Simulation summary

Q: What does DD-PBE0 on HSE06 geometries give for the F_{O} defect in theta-aluminum oxide (charge 0, spin 1/2, on the O site with 3 Al at a mean 1.79 Å, about Cs symmetry, nucleus: Al with 3 O at 1.75 to 1.81 Å and 1 F at 1.97 Å, with the most spin, mean of 2 alike) (remark: this charge is never the stable one)?
A: The quadrupole coupling eQVzz/h of ²⁷Al is 16.9 MHz and the net spin on the atom (in its Voronoi cell) is 0.290 electrons.

Task: estimate the optB88-vdW//rev-vdW-DF2 result for the reaction O3* → O2* + O* on Ru(0001) precovered with 9.8 O per nm² (1.02 nm² cell) (remark: the same calculation in rev-vdW-DF2 missed its lab check on clean surfaces' barriers; no saddle was found on the path).
Answer: energy of the proposed path's top above the separately adsorbed products 2.14 eV and energy of the proposed path's top relative to the gas-phase reactant -2.68 eV

Q: What does r²SCAN+rVV10 give for La/V co-substituted anatase TiO₂ with 1 La and 1 V on the Ti sublattice per 8 f.u. (lowest-energy config. found, stress = 0, SG Cm) (remark: not checked against measurements)?
A: The shortest lattice constant is 3.724 Å, the middle lattice constant is 3.815 Å, the longest lattice constant is 10.556 Å, the volume per formula unit is 37.47 Å³ and the largest displacement from an ideal site is 0.67 Å.

Q: What does r2SCAN give for interstitial O in MnP-type NiSi [Pnma] (in the lowest form on its migration path) (remark: a rival form or path lies close; not checked against measurements)?
A: The relaxation volume is 12.2 Å³.

Q: What does HSE06 on r²SCAN geometries give for β-Ga2O3 (C2/m) with Hf on 4.17% of the Ga sites (1.6×10²¹ cm⁻³) (periodic array of neutral dopants, site beside 6 O, at the undoped r2SCAN lattice, site symmetry m, no spin-orbit coupling) (remark: not checked against measurements)?
A: The Fermi level above the conduction band edge (undoped host with as many electrons in rigid bands) is 1.371 eV and the density of states at the Fermi level (undoped host with as many electrons in rigid bands) is 2.2e+21 per eV per cm³.

Task: estimate the ωB97M-V//r²SCAN+rVV10 result for the reaction [C5H7O2]* + Mo(cht)(CO)3 → [C5H7O2]Mo(cht)(CO)2* + CO (Mo(cht)(CO)3 = tricarbonyl(cycloheptatriene)molybdenum) at a full inhibitor layer of acetylacetone (enol) (bound by Hacac + NH2* → C5H7O2* + NH3; 3.4 per nm²) on amorphous Si₃N₄ with 4.3 NH₂ and 4.3 NH per 100 Å² of surface (1.16 nm² of surface per supercell) (remark: not checked against measurements; its edge-sharing tetrahedra may be unusually reactive; one patch of a glass that a learned potential made; the slab has a lower form).
Answer: reaction energy (from the separated reactants to the adsorbed products) 0.24 eV and reaction energy (from the separated reactants to the separated products) 0.41 eV

Q: What does r²SCAN + defect scattering theory give for interstitial Hf in CoSi2 [Fm-3m] (remark: not checked against measurements)?
A: The residual resistivity in the dilute limit is 5.80 μΩ cm per at.%.

Task: estimate the RPBE//r²SCAN+rVV10 result for the etch step (*O)Si(CH3)3 + HCl(g) + H2O(g) → (*O)SiCl(CH3)2 + CH4(g) + H2O(g) (HCl replacing CH3, with H2O as the proton's relay) on α-cristobalite SiO₂(101) surface with 2.4 trimethylsiloxy groups/nm² and 2.4 OH/nm² (periodic surface cell, 1.63 nm² in area) (remark: not checked against measurements).
Answer: co-adsorption energy of both molecules before reaction (negative if bound) -0.52 eV, reaction energy (from the separated reactants to the separated products) -1.21 eV, reaction energy (from the separated reactants to the adsorbed products, before desorption) -0.86 eV and desorption energy of both gaseous products -0.34 eV

Task: estimate the rev-vdW-DF2 result for CH₂CHO adsorbed on the Cu (111) facet (remark: this method missed its lab check).
Answer: formation energy (against CH4(g), H2O(g) and H2(g)) 2.56 eV

Task: estimate the HSE06 result for the Ni_{Ga} defect in GaN (gallium(III) nitride) (charge 0, spin 3/2, about C3v symmetry, nucleus: N with 4 Ga at 1.95 to 1.96 Å, 4.9 Å from the atom with the most spin, mean of 6 alike).
Answer: isotropic ¹⁴N hyperfine coupling a 0.65 MHz, axial ¹⁴N hyperfine coupling b (A∥ = a + 2b) 0.23 MHz, quadrupole coupling eQVzz/h of ¹⁴N -0.06 MHz, net spin on the atom (in its Voronoi cell) 0.010 electrons, net s spin on the atom (in its PAW sphere) 0.001 electrons and net p spin on the atom (in its PAW sphere) 0.007 electrons

Q: What does LAK on r²SCAN geometries give for an O atom (neighbours Ga at 1.86 Å (which has 3 O), Ga at 1.89 Å (5 O), Zn at 1.93 Å (4 O); 2.48 Å from the defect) at an O vacancy (charge 0; the missing O was bonded to 2 Ga and 1 Zn; nearest metals Ga at 1.5 Å, Ga at 1.6 Å, Zn at 2.1 Å, Zn at 3.4 Å and Ga at 3.5 Å) in a-In–Ga–Zn–O with cation ratio In:Ga:Zn = 1:2:1 (remark: such values missed their lab check; a learned potential made the glass; the sign means little, as η is near 1)?
A: The quadrupole coupling C_Q of ¹⁷O is -5.18 MHz and the field-gradient asymmetry η is 0.98.

Q: What does optB88-vdW//rev-vdW-DF2 give for Al(CH3CH(CH2)CH3)3 adsorbed on Al/Ni-terminated NiAl(110) precovered with 7.3 CO per nm² (slab area 1.64 × 10⁻¹⁴ cm² per cell) (remark: the same calculation in rev-vdW-DF2 missed its lab check on clean surfaces; it may split as it lands; an adsorbed state may be short-lived; it binds differently on the clean surface)?
A: The change in adsorption energy from the clean surface (positive if weaker) is 0.34 eV.

Q: What does ωB97M-V//ωB97X-D3(BJ) give for gaseous Ir(NMe2)2 (name: bis(dimethylamido)iridium) (remark: not checked against measurements; a ground state's spin is unsure)?
A: The adiabatic ionization energy is 7.13 eV.

Q: What does PBE0-D3(BJ) give for gaseous [AlCl2(SH)]2?
A: The Al-Cl distance (centre to ligand) is 2.095 Å, the Al-S distance (centre to ligand) is 2.341 Å, the intrinsic atomic orbital charge on the central Al is 0.85 e, the Bader charge on the central Al is 2.39 e and the distance between the two central atoms is 3.107 Å.

Task: estimate the LC-ωPBE-D3(BJ)/SMD//B3LYP-D4 result for the aqueous reaction Si(NH₂)₂(OH)-NHSiH₃ + F⁻ (Si–N cleavage, SiN_x cluster model) (3 additional explicit water molecules, 1 M etchant, associative mechanism) (remark: this method missed its lab check; the change with temperature is unreliable; ωB97M-V's Si-N barriers are far below those from measured etch rates).
Answer: log10 of the Eyring rate per bond in s⁻¹ (80 °C, 1 mol/L of etchant) -0.2

Task: estimate the r2SCAN result for the Ge_{Si}-Hᵢ complex in Si (silicon) (charge +1, nearly C3v symmetry, atom: the defect's H, with 1 Si and 1 Ge as neighbours) (remark: the structure may be metastable in r2SCAN).
Answer: bond angle Si-H-Ge 178 degrees

Task: estimate the BEEF-vdW on rev-vdW-DF2 geometries result for an ordered monolayer of the thiol C8H18S (R-SH → RS* + H*, R = octyl, H* on a surface anion) on pristine m-WO₃(001) (remark: not checked against measurements; a small difference, which magnifies errors; at one density or more, protons moved, so the layer isn't quite the equation's product).
Answer: reaction energy per added molecule (on going from 1.84 to 3.69 per nm², negative if favourable) -1.1 eV

Q: What does dielectric-dependent r²SCAN hybrid on r²SCAN geometries give for the 90° Shockley partial in BAs (boron arsenide) [F4̄3m] (Burgers vector 1/6⟨112⟩, line along ⟨110⟩, glide plane (111), core structure: glide set, with the double-period reconstruction, dipole array with cores 17 Å apart) (remark: the same calculation in HSE06 missed its lab check)?
A: The highest filled level above the bulk valence band (over both cores, with a bulk gap of 1.9 eV) is 0.12 eV and the lowest empty level above the bulk valence band (over both cores, with a bulk gap of 1.9 eV) is 0.99 eV.

Q: What does scalar-relativistic PBE0 give for the isolated neutral Cr–Bi diatomic system (lowest electronic state found, relative to the separated-atom limit) (remark: not checked against measurements)?
A: The interaction energy (0.7 Å apart) is 799.6 eV, the interaction energy (0.8 Å apart) is 480.8 eV, the interaction energy (0.9 Å apart) is 304.4 eV and the interaction energy (1 Å apart) is 199.8 eV.

Task: estimate the DD-RSH-CAM result for the Ga_{C} defect in 3C-silicon carbide (remark: this method missed its lab check).
Answer: lowest stable charge -1 e

Q: What does r2SCAN give for tetragonal (P42/nmc) HfO2 with La on 3.12% of the cation sites, Gd on 3.12% of the cation sites and compensating vacancies on 1.56% of the O sites (stress-free, one quasi-random Hf30LaGdO63 cell) (remark: the same calculation in r2SCAN+rVV10 missed its lab check; the tetragonal cell is distorted, and is tetragonal only on average)?
A: The energy relative to the polar Pca21 phase is 21.5 meV per formula unit.

Q: What does r²SCAN with semicore states give for an O atom (bonded to 2 In and 1 Zn at 1.91 to 2.07 Å) in amorphous InGaZnO₄ quenched at 270 K/ps (melt-quench model no. 2, without defects) (remark: such values missed their lab check; a learned potential made the glass)?
A: The quadrupole coupling C_Q of ¹⁷O is 4.60 MHz.

Q: What does r²SCAN+rVV10 give for GaEt3 adsorbed on a free monolayer of MoS2, with one top S in 16 missing (coverage 0.72 per nm², intact)?
A: The net Bader charge on the adsorbate is -0.03 e and the vacuum level shift on adsorption is 0.02 eV.

Task: estimate the r²SCAN on HSE06 geometries result for the Nᵢ defect in AlN (aluminum nitride) (charge +2, spin 1/2, about C1 symmetry, nucleus: Al with 4 N at 1.83 to 1.95 Å, 2.75 Å from the atom with the most spin).
Answer: quadrupole coupling eQVzz/h of ²⁷Al 17.4 MHz and net spin on the atom (in its Voronoi cell) 0.033 electrons